Task: estimate the r²SCAN result for Y$_3$Pd$_{12}$Sn in P4/mmm.
Answer: average interband contribution to Im(ε) in the 800–2500 nm range 23

Q: What does r2SCAN+rVV10 give for ZrS$_2$Br$_2$ in P$\bar{1}$?
A: The ⟨V$_{Bader}$⟩(Zr) is 12.4 Å3, the ⟨V$_{Bader}$⟩(S) is 25.7 Å3 and the ⟨V$_{Bader}$⟩(Br) is 33.3 Å3.

Q: What does r²SCAN give for Pt2InSi2 in C2/m?
A: The formation energy from the elements is -0.52 eV/atom.

Task: estimate the r²SCAN result for Cs$_2$BaNpO$_5$ in Immm.
Answer: atomic volume 20.7 Å³/atom

Task: estimate the r²SCAN result for RhPd$_2$Zn$_3$ in P4/mmm.
Answer: bulk modulus 172 GPa

Task: estimate the r2SCAN+U result for PbNpF$_6$ in Fm$\bar{3}$m.
Answer: occupation n_5f per Np atom 3.6, neptunium 5f band centre (filled states only, valence band top at zero) -0.72 eV, occupation n_2p per F atom 5.5 and fluorine 2p band centre (filled states only, valence band top at zero) -3.56 eV

Q: What does r²SCAN give for Ca$_2$BiIrO$_6$ in R$\bar{3}$?
A: The B/G is 2.50, the P-wave velocity V$_P$ is 5.26 km/s, the transverse sound velocity is 2.69 km/s, the mean acoustic wave velocity is 3.01 km/s, the θ$_{Debye}$ is 377 K and the κ$_{min}$ is 1.0 W/(m·K).

Task: estimate the r2SCAN+rVV10 result for Rb$_3$MnSc$_3$S$_8$ in R$\bar{3}$m.
Answer: ⟨V$_{Bader}$⟩(Rb) 26.4 Å3, ⟨V$_{Bader}$⟩(Mn) 9.7 Å3, ⟨V$_{Bader}$⟩(Sc) 10.1 Å3 and ⟨V$_{Bader}$⟩(S) 29.6 Å3

Q: What does HSE06 give for Ba$_3$Al$_2$MoO$_8$ in P$\bar{3}$m1?
A: The calculated direct gap E$_g$^dir is 1.82 eV.

Task: estimate the HSE06 result for Ba$_2$HgTe$_2$F$_2$ in P$\bar{4}$m2.
Answer: calculated direct gap E$_g$^dir 1.92 eV, calculated E$_g$^SOC 1.66 eV and calculated SOC-corrected minimum direct gap 1.66 eV

Task: estimate the r2SCAN+U result for K$_2$CdFeO$_4$ in I$\bar{4}$.
Answer: m*$_{DOS}$ (electrons) 9.5 m0, conduction band effective density of states N$_c$ at 300 K 7.3e+20 per cm³, energy separation to the next conduction band of the same spin 0.01 eV, hole effective mass m$_h$* 5.9 m0, valence band DOS mass 8.4 m0 and hole effective density of states (Nv) at 300 K 6.1e+20 per cm³

Q: What does r²SCAN give for LaCe$_2$YS$_4$ in P2/m?
A: The atomic volume is 23.9 Å³/atom.